* As2Se3, sheet, +1.6% uniaxial strain along a shortest lattice vector: PET-MAD-S 1.6 (machine-learned potential) (remark: doubtful: it relaxed to a cell whose proportions differ from the given one's by over 8%) lowest optical phonon at the zone centre (negative if imaginary) 22.90 cm⁻¹
* diantimony tritelluride (Sb₂Te₃) in R3̄m, #166, (0001) in-plane biaxial strain of -3%: DFT (LDA) lowest optical phonon at the zone centre (negative if imaginary) 51.92 cm⁻¹